{"formula": "AlN(10-10), with one NH2 on each top Al and one H on each top N", "case": "recoil ejection of NH2 from the surface, kick along the outward normal to the group NH2 as a whole, which has 1 N-Al bond to the surface and whose N lies 0.77 Å below the highest atom, 0.93 nm² cell at 0 K", "xc": "r2SCAN molecular dynamics", "remark": "not checked against measurements", "estimated residual outward kinetic energy of NH2 after escape, for a recoil energy of 5.448 eV [eV]": 0.21, "estimated residual outward kinetic energy of NH2 after escape, for a recoil energy of 6.842 eV [eV]": 1.76}